Simulation summary

formula  space group  theory  bulk resistivity at room temperature [micro-ohm cm]
Nb2MoRu4Rh  P4/mmm  PBEsol  25.7